* Zr2GaSn (P21/m): r2SCAN real part ε1 of the complex permittivity for 633 nm light 4.7, imaginary permittivity ε″ at 633 nm 17
* IrRuLaP₂ (P4/nmm): r2SCAN real part ε1 of the complex permittivity for 633 nm light 4.5, imaginary permittivity ε″ at 633 nm 13
* cubic perovskite RuBaO₃: r2SCAN real part ε1 of the complex permittivity for 633 nm light 3.0, imaginary permittivity ε″ at 633 nm 1.3
* ZnAuLaSr (P4mm): r2SCAN real part ε1 of the complex permittivity for 633 nm light -8.5, imaginary permittivity ε″ at 633 nm 13
* Pd₆RhMg (P4/mmm): r2SCAN real part ε1 of the complex permittivity for 633 nm light -14, imaginary permittivity ε″ at 633 nm 23
* ScYLa₂O (P4/mmm): r2SCAN+rVV10 real part ε1 of the complex permittivity for 633 nm light -7.5, imaginary permittivity ε″ at 633 nm 17
* Sc2IrAu (P4/mmm): r2SCAN real part ε1 of the complex permittivity for 633 nm light -3.6, imaginary permittivity ε″ at 633 nm 9.1
* AlTi₂ (P6₃/mmc): r2SCAN real part ε1 of the complex permittivity for 633 nm light 4.7, imaginary permittivity ε″ at 633 nm 24
* NbMnIrGa (F-43m): r2SCAN real part ε1 of the complex permittivity for 633 nm light 12, imaginary permittivity ε″ at 633 nm 19
* Ga₃La₂Si (P6̄m2): r2SCAN real part ε1 of the complex permittivity for 633 nm light 4.0, imaginary permittivity ε″ at 633 nm 19
* Sn₄RuSr (I4/mcm): r2SCAN real part ε1 of the complex permittivity for 633 nm light 3.5, imaginary permittivity ε″ at 633 nm 12
* Au₆Ag₅Pd (C2/m): r2SCAN real part ε1 of the complex permittivity for 633 nm light -11, imaginary permittivity ε″ at 633 nm 6.1
* IrRh₃Ti₄ (P4/mmm): r2SCAN real part ε1 of the complex permittivity for 633 nm light 2.7, imaginary permittivity ε″ at 633 nm 23
* PdNi₃La₄ (Pmm2): r2SCAN real part ε1 of the complex permittivity for 633 nm light -2.0, imaginary permittivity ε″ at 633 nm 21
* CaLa3Ag4 (P4/mmm): r2SCAN real part ε1 of the complex permittivity for 633 nm light -2.9, imaginary permittivity ε″ at 633 nm 11
* IrTe₂ (C2): r2SCAN+rVV10 real part ε1 of the complex permittivity for 633 nm light 7.0, imaginary permittivity ε″ at 633 nm 18
* CdPd₂Pr₂ (P4/mbm): r2SCAN real part ε1 of the complex permittivity for 633 nm light -2.5, imaginary permittivity ε″ at 633 nm 13
* L12 TaRh3 (Pm-3m): r2SCAN real part ε1 of the complex permittivity for 633 nm light 26, imaginary permittivity ε″ at 633 nm 37
* InAgAu₂ (Fm3̄m): r2SCAN real part ε1 of the complex permittivity for 633 nm light -12, imaginary permittivity ε″ at 633 nm 15
* GaNbY (P4/nmm): r2SCAN real part ε1 of the complex permittivity for 633 nm light -0.44, imaginary permittivity ε″ at 633 nm 18
* Hf2NiIr3Si4 (P-4m2): r2SCAN real part ε1 of the complex permittivity for 633 nm light 1.1, imaginary permittivity ε″ at 633 nm 18
* Ir2HfGa (P4/mmm): r2SCAN real part ε1 of the complex permittivity for 633 nm light 7.5, imaginary permittivity ε″ at 633 nm 14
* Zr2WSi2 (P4/mbm): r2SCAN real part ε1 of the complex permittivity for 633 nm light 3.9, imaginary permittivity ε″ at 633 nm 20
* Pd₃NiY₂Ge₄ (P4̄m2): r2SCAN real part ε1 of the complex permittivity for 633 nm light -6.2, imaginary permittivity ε″ at 633 nm 11
* IrBa₂Si (P3̄m1): r2SCAN real part ε1 of the complex permittivity for 633 nm light 3.8, imaginary permittivity ε″ at 633 nm 13
* Sc2Rh2GaAl3 (Cm): r2SCAN real part ε1 of the complex permittivity for 633 nm light -3.5, imaginary permittivity ε″ at 633 nm 15
* RuNi₂Ta (P4/mmm): r2SCAN real part ε1 of the complex permittivity for 633 nm light 2.3, imaginary permittivity ε″ at 633 nm 45
* In₄Pt₄La (P6₃/mmc): r2SCAN real part ε1 of the complex permittivity for 633 nm light -4.5, imaginary permittivity ε″ at 633 nm 13
* Ga₂RhNb (P4/mmm): r2SCAN real part ε1 of the complex permittivity for 633 nm light -0.53, imaginary permittivity ε″ at 633 nm 18
* InZn₃Ca₂ (Fmmm): r2SCAN real part ε1 of the complex permittivity for 633 nm light -14, imaginary permittivity ε″ at 633 nm 9.8
* Ni₂CaAs₂ (P3̄m1): r2SCAN real part ε1 of the complex permittivity for 633 nm light -7.0, imaginary permittivity ε″ at 633 nm 11
* NbNiSe3 (P21/m): r2SCAN+rVV10 real part ε1 of the complex permittivity for 633 nm light 4.1, imaginary permittivity ε″ at 633 nm 13